First-principles data

Compound; Case; Functional; Remark; Result
bare wurtzite ZnO(10-10); reaction NH3 → NH2* + H* (dissociative adsorption), periodic cell with a 1.34 nm² cross section; r2SCAN+rVV10; charges from the smooth valence density; "Σq_Bader over the gas-derived atoms at the TS 0.10 e; total Bader charge of the atoms that came from the gas, with the products adsorbed 0.14 e"
MoS2 monolayer missing one top S in every 16; etch step PF3(g) → F (on 2 Mo) + PF2 (near the surface, with no covalent bond to it) (PF3 breaking its P-F bond), periodic slab with a lateral area of 1.40 nm²; r2SCAN+rVV10; charges from the smooth valence density; "transition-state Bader charge summed over all atoms of the incoming gas -0.38 e; total Bader charge of the gas-derived atoms in the adsorbed product state -0.69 e"
fluorinated β-Ga2O3(010) (2.9 nm⁻² terminal F, 8.7 nm⁻² bridging F); etch step *GaF3 + HCl(g) → *GaF3-Cl + H (on 1 O), where Cl is shared with Ga (HCl splitting its H-Cl bond), periodic slab with a lateral area of 1.37 nm²; r2SCAN+rVV10; "the surface is metastable, as it has a lower form; charges from the smooth valence density"; transition-state Bader charge summed over all atoms of the incoming gas 0.00 e
α-cristobalite SiO2(101) with 4.9 NH2 per nm²; "etch step (*O)2SiF2 + HF(g) → (*O)SiF3 + *OH (HF breaking the Si-O back bond; once the site has reacted with 1 HF), 1.63 nm² cell"; r2SCAN+rVV10; "the surface is metastable, as it has a lower form; charges from the smooth valence density"; total Bader charge of the gas-derived atoms in the adsorbed product state -0.10 e
bare (110) surface of GaAs; "etch step *GaBr + HBr(g) → *GaBr-Br + H (on 1 As), where Br is shared with Ga (HBr splitting its H-Br bond; once the site has reacted with 1 HBr), periodic slab with a lateral area of 1.35 nm²"; r2SCAN+rVV10; charges from the smooth valence density; total Bader charge of the gas-derived atoms in the adsorbed product state -0.74 e
clean AlN(11-20); "reaction GaCl3(g) → GaCl2* + Cl* (dissociative adsorption; GaCl2 goes to the Al atom and Cl to the N atom) at two bonded surface atoms (bare Al and bare N), 1.07 nm² cell"; r2SCAN+rVV10; charges from the smooth valence density; Σq_Bader over the gas-derived atoms at the TS -1.07 e